## H atom in an interstitial position near the boundary between monoclinic HfO₂(001) and amorphous SiO₂, in monoclinic HfO₂, 2.3 Å from interface 2, bonded to 1 O in the +1 charge state and to 2 Hf in the -1 charge state
HSE06 results
remark: one site in one model; one charge is only metastable; its depth differs with its charge; this method missed its lab check
trap level E_t(+1/0) above E_V of monoclinic HfO₂: 6.43 eV
E_CBM(monoclinic HfO₂) − ε(+1/0): -0.75 eV
ε(+1/0) − E_VBM, a-SiO₂: 7.03 eV
E_C − E_t (+1/0, a-SiO₂): 0.44 eV